crystal  space group  system  method  remark  result
ZnMn3S4  Pmn21  -  r2SCAN meta-GGA  -  modulus of rigidity (G) 20 GPa; E-modulus 55 GPa
Y4MgFe  F-43m  -  r2SCAN meta-GGA  -  volume per atom 27.7 Å³/atom
BaSr2Ti2VN6  P21/m, No. 11  double counting: following, bands: r2scan, kelvin: 600  r2SCAN+DMFT at 600 K, paramagnetic  -  computed paramagnetic-phase band gap from dynamical mean-field theory 0.0 eV; mass enhancement m*/m from DFT+DMFT 1.29; DMFT Sommerfeld coefficient per mole of formula units 4.5 mJ/(mol K²); largest persistent on-site moment along one axis in the paramagnetic DMFT solution 0.22 μ_B; largest single-axis instantaneous local moment from dynamical mean-field theory 1.61 μ_B
MgNiF5  C2/c  -  r2SCAN meta-GGA  the magnetic order is undecided  max. atomic moment 0.94 μ_B; J_s 0.15 T
Zn4SbSe2Br  I-42m  -  HSE06 hybrid DFT  -  computed E_gap 1.74 eV
ZrO2(CO2)  C2, No. 5  -  r2SCAN+rVV10  -  density 3.70 g/cc; E_compound − E_competing phases 43 meV/atom; cohesive energy of the solid 6.73 eV atom⁻¹
KVO3  Pbcm  -  r2SCAN+rVV10  -  modulus of rigidity (G) 15 GPa; E-modulus 39 GPa
zinc zirconium nitride (ZnZrN2)  Pna21, No. 33  -  r2SCAN meta-GGA  -  modulus of rigidity (G) 44 GPa; E-modulus 120 GPa
Fe2RuP4  Pmn21  -  r2SCAN+rVV10  -  net magnetization 0.00 μB/atom
Sr2Mg2SiN4  P-1, No. 2  -  r2SCAN meta-GGA  -  net magnetization 0.00 μB/atom
cadmium tin antimonide (CdSnSb2)  P3m1, No. 156  -  r2SCAN+rVV10  -  density 5.69 g/cc; E_compound − E_competing phases 66 meV/atom; cohesive energy of the solid 2.58 eV atom⁻¹; density of states at the Fermi level 0.22 per eV per atom
Mn3Ni2Be20Al5  I-4m2  -  r2SCAN meta-GGA  -  volume per atom 9.2 Å³/atom
calcium iron tantalum nitride (Ca2Fe2TaN5)  P21, No. 4  -  HSE06 hybrid DFT  -  computed E_gap 2.43 eV
titanium gold zinc antimonide (Ti2AuZnSb3)  P21/m, No. 11  -  r2SCAN+rVV10  -  volume per atom 20.1 Å³/atom
Co-Rh compound Co2Rh  Pnma, No. 62  -  GGA-PBEsol  -  net magnetization 1.35 μB/atom
Sr7Al2Cr2Ti4Si2O17  I4/mmm, No. 139  -  r2SCAN meta-GGA  -  modulus of rigidity (G) 90 GPa; E-modulus 220 GPa
barium aluminum vanadium oxide (BaAl8V4O17)  P63/mmc, No. 194  -  r2SCAN+U  -  modulus of rigidity (G) 93 GPa; E-modulus 235 GPa
Si3S4  I-4, No. 82  -  r2SCAN+rVV10  -  computed smallest direct gap 1.82 eV
hafnium molybdenum carbide (HfMoC2)  R3m, No. 160  -  r2SCAN+DMFT at 600 K with a fixed double counting  -  magnetic-ion PDOS normalized to the total DOS at the poorer DMFT gap edge (0 when the gap is absent or determined by a wide band) 0.00 %
manganese tungsten nitride (Mn7W2N9)  C2, No. 5  -  r2SCAN meta-GGA  the magnetic order is undecided  net magnetization 0.00 μB/atom
ThNI  Pmmn, No. 59  -  G0W0@r2SCAN, before the exciton  -  computed fundamental gap from G0W0 without electron–hole interaction 4.51 eV
zirconium tantalum germanide (ZrTa2Ge3)  Pbcm, No. 57  -  r2SCAN meta-GGA  -  E_f -0.49 eV atom⁻¹
LiIn4GeBi3(321) surface  P-43m, No. 215  -  r2SCAN+rVV10  -  surface energy σ 0.57 J/m^2
vanadium chromium silicide (VCr3Si8)  P4/mmm, No. 123  (111) facet  r2SCAN meta-GGA  -  vacuum work function 4.97 eV
BiGaO3  Pcca  (010) surface  r2SCAN meta-GGA  may be polar  surface energy σ 1.99 J/m^2
Li4Be3O5  Imm2  (051) surface  r2SCAN meta-GGA  -  surface energy σ 0.96 J/m^2
Cu3HgO4  P-1  -  r2SCAN+U  -  density 7.91 g/cc
gallium aluminum oxide (Ga3AlO6)  C2/c, No. 15  -  r2SCAN meta-GGA  -  volume per atom 10.1 Å³/atom
bismuth iron oxide (Bi14Fe12O39)  C2, No. 5  -  r2SCAN+rVV10  -  max. atomic moment 3.74 μ_B; J_s 0.00 T; lowest energy among non-FM spin configurations, referenced to FM -270 meV per magnetic atom
indium tin oxide (In2SnO5)  Cc, No. 9  -  r2SCAN+rVV10  -  net magnetization 0.00 μB/atom
europium hafnium antimonide (Eu3Hf3Sb4)  C2/m, No. 12  -  r2SCAN meta-GGA  -  volume per atom 29.9 Å³/atom
Ga2HfO3  C2/m  -  r2SCAN meta-GGA  -  E_f -2.15 eV atom⁻¹